DFT results

Task: estimate the DFT (r2SCAN) result for AgAsS in Pnma, orthorhombic.
Answer: root-mean-square displacement of Ag along one axis at 0 K 0.055 Å, root-mean-square displacement of As along one axis at 0 K 0.046 Å and root-mean-square displacement of S along one axis at 0 K 0.057 Å

Task: estimate the DFT (r2SCAN) result for Y<sub>2</sub>Cu<sub>2</sub>O<sub>5</sub> in C2/m, monoclinic.
Answer: root-mean-square displacement of Y along one axis at 0 K 0.037 Å, root-mean-square displacement of Cu along one axis at 0 K 0.039 Å and root-mean-square displacement of O along one axis at 0 K 0.059 Å